LAK on r2SCAN geometries predicts that an O atom (bonded to 3 In at 2.02 to 2.18 Å) in amorphous In-Ga-Zn oxide (In:Ga:Zn = 2:1:2) (defect-free, quenched sample 3) (remark: such values missed their lab check; a learned potential made the glass) has a nuclear quadrupole coupling constant C_Q of ¹⁷O of 5.00 MHz.

LAK on r2SCAN geometries gives an O atom (bonded to 1 Ga and 2 Zn; to 1 In, 1 Ga and 2 Zn without the defect; 2.64 Å from the defect) at interstitial H (charge -1; as a hydroxyl; nearest metals Zn at 2.3 Å, Zn at 2.5 Å, In at 2.6 Å, In at 2.6 Å and Ga at 3.0 Å) in amorphous InGaZnO4 quenched at 3 K/ps (remark: such values missed their lab check; a learned potential made the glass; it may ionize in a larger cell; metals trap two of the electrons, and in HSE06 such forms are almost never as stable as charge +1) a nuclear quadrupole coupling constant C_Q of ¹⁷O of -3.42 MHz.

LAK on r2SCAN geometries predicts that an O atom (bonded to 3 In and 1 Ga; 2.70 Å from the defect) at an O vacancy holding one H (charge +1; as H on metal; the missing O was bonded to 3 In; nearest metals In at 2.0 Å, In at 2.1 Å, In at 2.2 Å, In at 3.2 Å and Ga at 3.6 Å) in amorphous indium gallium zinc oxide with an atomic ratio of In:Ga:Zn = 3:1:1 (remark: such values missed their lab check; a learned potential made the glass) has a nuclear quadrupole coupling constant C_Q of ¹⁷O of 1.61 MHz.

LAK on r2SCAN geometries predicts that an O atom (bonded to 3 Zn; 3.59 Å from the defect) at interstitial H (charge -1; as H on metal; nearest metals Zn at 1.7 Å, Zn at 1.8 Å, Zn at 2.7 Å, Zn at 3.1 Å and Zn at 3.2 Å) in amorphous indium gallium zinc oxide with an atomic ratio of In:Ga:Zn = 5:1:6 (remark: such values missed their lab check; a learned potential made the glass; usually not the lowest form at this charge) has a nuclear quadrupole coupling constant C_Q of ¹⁷O of 4.04 MHz.

LAK on r2SCAN geometries gives an O atom (bonded to 4 In; 3.02 Å from the defect) at an O vacancy (charge +2; the missing O was bonded to 2 In and 1 Zn; nearest metals Zn at 2.2 Å, In at 2.3 Å, In at 2.7 Å, Zn at 3.2 Å and In at 3.3 Å) in amorphous In-Ga-Zn oxide (In:Ga:Zn = 5:1:3) (remark: such values missed their lab check; a learned potential made the glass) a nuclear quadrupole coupling constant C_Q of ¹⁷O of -2.96 MHz.

r²SCAN predicts that an O atom (bonded to 1 In and 3 Zn; 3.11 Å from the defect) at interstitial H (charge -1; as H on metal; nearest metals Zn at 1.7 Å, In at 2.0 Å, In at 2.6 Å, Zn at 3.0 Å and Ga at 3.1 Å) in amorphous indium gallium zinc oxide with an atomic ratio of In:Ga:Zn = 1:2:1 (remark: such values missed their lab check; a learned potential made the glass; usually not the lowest form at this charge) has a nuclear quadrupole coupling constant C_Q of ¹⁷O of -1.74 MHz and a η (EFG) of 0.23.

LAK on r2SCAN geometries gives an O atom (bonded to 4 In; 2.81 Å from the defect) at an O vacancy holding two H (charge +2; as one H on metal and a hydroxyl; the missing O was bonded to 4 In; nearest metals In at 1.9 Å, In at 2.2 Å, In at 2.3 Å, In at 2.5 Å and In at 3.7 Å) in amorphous In2O3 (remark: such values missed their lab check; a learned potential made the glass) a nuclear quadrupole coupling constant C_Q of ¹⁷O of 2.02 MHz.

LAK on r2SCAN geometries gives an O atom (bonded to 1 In, 1 Ga and 1 Zn; 2.90 Å from the defect) at an O vacancy (charge 0; the missing O was bonded to 1 In and 2 Ga; nearest metals Ga at 1.5 Å, Ga at 1.6 Å, In at 2.3 Å, Zn at 3.1 Å and Ga at 3.4 Å) in amorphous indium gallium zinc oxide with an atomic ratio of In:Ga:Zn = 1:1:2 (remark: such values missed their lab check; a learned potential made the glass) a nuclear quadrupole coupling constant C_Q of ¹⁷O of 4.59 MHz.

r²SCAN gives an O atom (bonded to 3 In and 1 Zn; 2.78 Å from the defect) at an O vacancy (charge +2; the missing O was bonded to 2 In, 1 Ga and 1 Zn; nearest metals In at 2.1 Å, Zn at 2.4 Å, Ga at 2.4 Å, In at 2.7 Å and In at 3.5 Å) in amorphous In-Ga-Zn oxide (In:Ga:Zn = 2:1:1) (remark: such values missed their lab check; a learned potential made the glass; the structure isn't a minimum in HSE06; the sign means little, as η is near 1) a nuclear quadrupole coupling constant C_Q of ¹⁷O of 1.84 MHz and a η (EFG) of 0.93.

r2SCAN with semicore states gives an O atom (bonded to 1 In, 1 Ga and 1 Zn at 1.85 to 2.06 Å) in amorphous In-Ga-Zn oxide (In:Ga:Zn = 3:1:2) (defect-free, quenched sample 3) (remark: such values missed their lab check; a learned potential made the glass) a nuclear quadrupole coupling constant C_Q of ¹⁷O of 5.16 MHz.

r²SCAN predicts that an O atom (neighbours Zn at 1.93 Å (which has 4 O), Zn at 1.98 Å (4 O), Zn at 2.05 Å (4 O), In at 2.22 Å (6 O); 2.14 Å from the defect) at an O vacancy (charge +2; the missing O was bonded to 3 In and 1 Zn; nearest metals Zn at 1.7 Å, In at 2.6 Å, In at 2.7 Å, In at 2.8 Å and Zn at 3.2 Å) in amorphous In-Zn mixed oxide with a molar In-to-Zn ratio of 1:3 (remark: such values missed their lab check; a learned potential made the glass; includes a lasting rearrangement of the glass) has a nuclear quadrupole coupling constant C_Q of ¹⁷O of 2.01 MHz and a η (EFG) of 0.34.

r²SCAN gives an O atom (of a hydroxyl; neighbours Zn at 2.08 Å (which has 4 O), Zn at 2.08 Å (5 O), In at 2.18 Å (5 O); H at 0.988 Å; 0.99 Å from the defect) at interstitial H (charge +1; as a hydroxyl; nearest metals Zn at 2.5 Å, Zn at 2.6 Å, Ga at 2.7 Å, In at 2.7 Å and In at 2.9 Å) in amorphous In-Ga-Zn oxide (In:Ga:Zn = 2:2:1) (remark: such values missed their lab check; a learned potential made the glass) a nuclear quadrupole coupling constant C_Q of ¹⁷O of -5.05 MHz and a η (EFG) of 0.77.